r2SCAN predicts that the Mo/MoO₂/Mo trilayer of bcc Mo(110) and approximately 4 Å of MoO₂ quenched from the melt (lowest-energy structure of 3 small-cell samples, stack written from bottom to top, close-packed directions parallel) (remark: a learned potential made the glass; the film has reacted with the leads) has a Bader charge transfer per unit area, bottom Mo (positive when this Mo donates electrons) of 2.9 e/nm², a Q_Bader/A of the MoO₂ of -12.4 e/nm² and a σ_Bader(Mo, top) of 9.6 e/nm². r2SCAN gives the bcc Mo(001) / Al-terminated CsCl-type RuAl(001) junction (lowest layer listed first, strain within 2.8%, close-packed rows parallel) (remark: an idealized interface) a Bader charge transfer per unit area, bottom Mo (positive when this Mo donates electrons) of -4.1 e/nm² and a net Bader charge per area σ_Bader of the upper RuAl of 4.1 e/nm². r2SCAN+rVV10 predicts that the bcc Mo(110) / one sheet of graphene / fcc Cu(111) junction (listed from the bottom up, matched at 7:9:9 surface cells, strained by up to 2.4%, each crystal's close-packed rows turned from the last one's by 6° then 0°, taking the sheet's zigzag rows) (remark: an idealized interface) has a Bader charge transfer per unit area, bottom Mo (positive when this Mo donates electrons) of 4.1 e/nm², a net Bader charge per area of the graphene of -4.6 e/nm² and a σ_Bader(Cu, top) of 0.5 e/nm². r2SCAN gives the all-bcc Mo(110)/Ta(110)/Mo(110) junction with 4 atomic layers of Ta (lowest layer listed first, strain within 3.1%, close-packed rows parallel) (remark: an idealized interface) a Bader charge transfer per unit area, bottom Mo (positive when this Mo donates electrons) of -2.3 e/nm², a Bader charge per area on the Ta (positive = electron loss) of 4.5 e/nm² and a σ_Bader(Mo, top) of -2.3 e/nm².